formula  space group  case  theory  specific surface energy [J m⁻²]
(112̄0) In₃AsSb₂ surface  P3m1  t_film = 4.5 Å  SevenNet-0 (machine-learned potential)  0.28
(110) zinc-blende InSb surface  -  t_film = 9.3 Å  PET-MAD-S 1.6 (machine-learned potential)  0.47